First-principles data

At the LDA level, Al<sub>5</sub>P<sub>4</sub>Sb in R3m, rhombohedral shows an E<sub>f</sub> of -0.50 eV/atom.

At the MACE-MPA-0 (machine-learned potential) level, Li2TlInI4 in P2/m shows an E<sub>f</sub> of -0.98 eV/atom.

At the OFR2 level, Ba<sub>2</sub>CaTaSe<sub>6</sub> in C2/m, monoclinic shows an E<sub>f</sub> of -1.50 eV/atom.

According to PBEsol+D3, Zn<sub>5</sub>S<sub>4</sub>Se in R3m, rhombohedral has an E<sub>f</sub> of -0.79 eV/atom.

According to MACE-MPA-0 (machine-learned potential), TiHfCN in P4mm, tetragonal has an E<sub>f</sub> of -1.37 eV/atom.

According to PBEsol, Zr<sub>2</sub>Ni<sub>2</sub>Si in Immm, orthorhombic has an E<sub>f</sub> of -0.73 eV/atom.

At the r2SCAN level, Cs<sub>5</sub>AuO<sub>2</sub>Se in P4/mmm, tetragonal shows an E<sub>f</sub> of -1.19 eV/atom.

According to SevenNet-l3i5 (machine-learned potential), YNiHgSi<sub>2</sub> in I-4m2, tetragonal has an E<sub>f</sub> of -0.39 eV/atom.

According to AM05, Na<sub>2</sub>TlPO<sub>4</sub> in I-42m, tetragonal has an E<sub>f</sub> of -1.99 eV/atom.

According to r2SCAN, Ag2Ga2TeSe3 in C2 has an E<sub>f</sub> of -0.48 eV/atom.

At the PBEsol level, Rb2TeSOF4 in Cm shows an E<sub>f</sub> of -1.86 eV/atom.

At the PBEsol level, HgPb<sub>2</sub>Sn<sub>3</sub>Te<sub>6</sub> in C2/m, monoclinic shows an E<sub>f</sub> of -0.27 eV/atom.

At the PET-MAD-S 1.6 (machine-learned potential) level, Sc<sub>4</sub>InC<sub>2</sub>S in P-6m2, hexagonal shows an E<sub>f</sub> of -1.14 eV/atom.

According to HSE06, hollandite TiO2 in I4/m (remark: doubtful: it includes the strain energy of another functional's geometry) has an E<sub>f</sub> of -3.16 eV/atom. As measured, TiO2 (phase not stated) has a formation enthalpy of -938.7 kJ/mol (298 K).

At the RPA@r2SCAN level, HfAuZn2 in F-43m shows an E<sub>f</sub> of -0.27 eV/atom.

At the PBEsol level, ZnGa<sub>2</sub>SnN<sub>4</sub> in I-4, tetragonal shows an E<sub>f</sub> of -0.33 eV/atom.

According to MACE-MPA-0 (machine-learned potential), Cd<sub>3</sub>PbSSe<sub>2</sub>Te in Cm has an E<sub>f</sub> of -0.50 eV/atom.

At the MS1 level, ZrNbSi<sub>2</sub>As<sub>2</sub> in P4mm, tetragonal shows an E<sub>f</sub> of -0.65 eV/atom.

At the HSE06 level, Fe<sub>5</sub>In in P-3m1, trigonal shows an E<sub>f</sub> of 0.05 eV/atom.

At the TM level, trigonal ordered HgS0.25Se0.25Te0.5 in P3m1 shows an E<sub>f</sub> of -0.07 eV/atom.

According to optB86b-vdW, ScGeSbTe<sub>4</sub> in R3m, rhombohedral (remark: doubtful: it includes the strain energy of another functional's geometry) has an E<sub>f</sub> of -0.50 eV/atom.

According to r2SCAN, Nb<sub>2</sub>SiP in P4mm, tetragonal has an E<sub>f</sub> of -0.57 eV/atom.

At the mBEEF level, BaMgSn<sub>2</sub>Te<sub>4</sub> in P2/m, monoclinic shows an E<sub>f</sub> of -0.73 eV/atom.

At the r2SCAN level, Ge<sub>2</sub>AsP in I4<sub>1</sub>md, tetragonal shows an E<sub>f</sub> of 0.09 eV/atom.